Calculated properties

orthorhombic MoW₃S₈ (Imm2), rhenium-on-tungsten substitution (site 1 of 2), sublattice concentration 1/6 | PBE+D3(BJ) | substitutional energy: 1.7 eV
Bi3V3N8 (Pm), Si substituting for Bi (site 1 of 3), 1 in 6 | PET-OMat-S (machine-learned potential) | substitutional energy: -2.1 eV
Ba2OI2 (Ibam), Cl substituting for O, 1 in 10 | DFT (LDA) | substitutional energy: 2.3 eV
rhombohedral AlBAs₂ (R3m), sulfur-on-arsenic substitution (next to 1 B), sublattice concentration 1/14 | DFT-PBE (remark: doubtful: it includes the strain energy of another functional's geometry) | substitutional energy: -0.5 eV